Simulation summary

Task: estimate the HSE06+D3(BJ) result for a 2D slab of InGa2Te3 in Cm (number of layers: 1).
Answer: electron affinity (EA) 3.3 eV

Task: estimate the r²SCAN result for neutral Sc on the In site (9-fold site) in Sc3Pd2In4 in P-6 (periodic cell with 27 atoms).
Answer: average DOS within approximately ±0.4 eV of the Fermi level 0.533 states/eV per atom